formula, symmetry, method, remark, enthalpy of formation [eV/atom], lab value
InAgO, No. 123, MACE-MPA-0 (machine-learned potential), -, -0.31, -
yttrium scandate, No. 194, DFT-LDA, doubtful: it includes the strain energy of another functional's geometry, -3.89, -
Zr5CN4, No. 166, RPBE, -, -1.63, -
W3MoGeSi7, Pmm2, r2SCAN meta-GGA, -, -0.28, -
Sb2SSeI2, No. 31, PBE+D3(BJ), -, -0.51, -
Sc5InN6, No. 12, DFT (PBE), -, -1.52, -
tungsten disilicide, No. 225, DFT (PBEsol), doubtful: it includes the strain energy of another functional's geometry, 0.48, "WSi2 (tetragonal, I4/mmm): formation enthalpy -22.4 kcal/mol"
Ca2ScBiO6, No. 123, MACE-MPA-0 (machine-learned potential), -, -2.38, -